Simulation summary

Compound  Space group  System  Theory  Remark  Result
HfRhPdSn  F-43m  neutral Rh vacancy, 32-atom cell  r2SCAN meta-GGA  -  N(E) within ~0.4 eV of EF 0.533 states/eV per atom
ScOCl  -  Br substituting for Cl in a sheet, 1 in 8  rSCAN  -  EA 3.94 eV
La5SnTe4  I4/m  (110) surface, 14.4 Å film  DFT (PBEsol)  -  N(E) within ~0.2 eV of EF 0.574 states/eV per atom
wurtz-stannite Cu2HgS4Si  -  Si-site Mo, 1/4 substitution  EV93  -  total spin moment ms of the cell 2.003 Bohr magnetons; largest local spin magnetic moment μ_spin 1.402 Bohr magnetons
monoclinic lead mercury sulfide Pb2HgS3  C2/m, #12  (100) facet, 6.0 Å thick film  r2SCAN meta-GGA  -  ionization potential 4.57 eV
monoclinic silver iron zirconium fluoride AgFeZr2F11  C2/m, #12  Zr-site Hf, 1/4 substitution  WC  doubtful: it includes the strain energy of another functional's geometry  substitutional energy -0.32 eV
hexagonal yttrium copper silicide YCuSi  P63/mmc, #194  -  r2SCAN meta-GGA  -  formation energy from the elements -0.75 eV/atom
GdCoPb2Si  Fmm2  -  PET-OMat-S (machine-learned potential)  -  atomic volume 22.7 Å³/atom
RbK2Bi  P-6m2  (11-20) surface, 6.2 Å film  r2SCAN meta-GGA  -  mean NN distance 3.582 Å; slab thickness between the outermost nuclei 4.016 Å; shortest interatomic distance 3.422 Å
hafnium titanium sulfide Hf3Ti2S10  -  2D sheet  HSE06 hybrid DFT  -  ionization potential 6.76 eV
Mg2Zn3S5  Imm2  (100) surface, 3.9 Å film  DFT (PBEsol)  -  ionization potential 6.35 eV
tetragonal scandium indium oxide Sc4In2O  I4/mmm, #139  -  DFT (PBEsol)  without LO-TO splitting  highest Γ-point phonon frequency 487 cm⁻¹
orthorhombic AsFe4La2N2P  Amm2, #38  -  MACE-MPA-0 (machine-learned potential)  doubtful: the cell and its end members may not have kept one structure  mixing energy relative to LaFe2PN and LaFe2AsN in the Cmcm structure -0.445 meV atom⁻¹
tetragonal Mg2SeTe  I-42d, #122  (110) facet, 13.1 Å thick film  HISS  doubtful: it includes the strain energy of another functional's geometry  surface energy σ 0.44 J/m^2
rhombohedral AgCu6 intermetallic  R-3, #148  -  HSE06 hybrid DFT  -  N(E) within ~0.4 eV of EF 0.227 states/eV per atom
TaMo3Se7Te  P3m1  Br substituting for Te, 1 in 4  r2SCAN+D3(BJ)  -  lattice parameter along the a axis 3.361 Å; c-axis length 25.98 Å; average distance from the dopant site to its 3 nearest neighbors 2.591 Å; atomic volume change ΔΩ/Ω0 -1.028 %
cubic magnesium indium oxide MgIn5O8  F-43m, #216  -  HSE06 hybrid DFT  -  computed band-gap energy 0.00 eV
Pb7S2Te5  P-1  Al substituting for Pb (next to 6 Te), 1 in 14  r2SCAN+SOC  -  computed widest DOS gap near the Fermi level EF 0.383 eV; computed E_LUMO − E_HOMO 0.000 eV
tetragonal As4In5P  I4/mmm, #139  (100) facet, 7.9 Å thick film  HSE06 hybrid DFT  doubtful  WF 4.87 eV
rhombohedral CaO6S2  R3, #146  2D sheet, thickness of 2 layers  HISS  -  EA 1.76 eV
monoclinic Cu4GePbS4Se2  Cm, #8  -  TM  doubtful: it includes the strain energy of another functional's geometry  formation energy from the elements -0.20 eV/atom
rhombohedral SrAl intermetallic  R-3m, #166  (11-20) facet, 4.5 Å thick film  r2SCAN meta-GGA  -  N(E) within ~0.2 eV of EF 1.036 states/eV per atom
In4GaAlSb6  C2  Sn substituting for In (site 1 of 4), 1 in 12  r2SCAN meta-GGA  doubtful: the cells may differ in a second way, such as a distortion that only some of them made, so their differences needn't come from the stated change  substitutional energy 0.34 eV
hexagonal Be2Hf intermetallic  P6/mmm, #191  neutral N interstitial defect, Hf-rich case, periodic cell with 36 atoms  GAM  doubtful: it includes the strain energy of another functional's geometry  formation energy -0.25 eV
rhombohedral indium bismuth telluride InBi2Te4  R-3m, #166  neutral Te vacancy (3-fold site), 28-atom simulation cell, with respect to the elemental phases  MS-B86bl  doubtful: it includes the strain energy of another functional's geometry  formation energy 1.00 eV
WRh4Pt4  I4/mmm  (001) surface, 7.8 Å film  r2SCAN meta-GGA  -  mean NN distance 2.631 Å; slab thickness between the outermost nuclei 5.829 Å; shortest interatomic distance 2.541 Å
tetragonal BaPt2Zn2 intermetallic  I4/mmm, #139  Ba-site Sr, 1/5 substitution  r2SCAN+SOC  -  N(E) within ~0.4 eV of EF 0.367 states/eV per atom
rhombohedral nickel carbide  -  C-site Si, 1/8 substitution  MACE-MPA-0 (machine-learned potential)  -  substitutional energy 0.43 eV
monoclinic IMg2S2Te5Zn6  Cm, #8  well-separated dopants  HSE06 hybrid DFT  doubtful  computed widest DOS gap near the Fermi level EF 1.752 eV
tetragonal NpOS  P4/nmm, #129  (100) facet, 7.5 Å thick film  DFT (PBEsol)  -  largest local spin magnetic moment μ_spin 2.787 Bohr magnetons
MgO  Fm-3m  Ga substituting for Mg, 6.25% Ga  vdW-DF-cx  doubtful: the moment doesn't fit the electron count, so bands are partly filled on this k-mesh  total spin moment ms of the cell 0.594 Bohr magnetons; largest local spin magnetic moment μ_spin 0.208 Bohr magnetons
tetragonal HfNbIn intermetallic  I4mm, #107  (110) facet, 12.5 Å thick film  r2SCAN+D3(BJ)  -  surface energy σ 2.10 J/m^2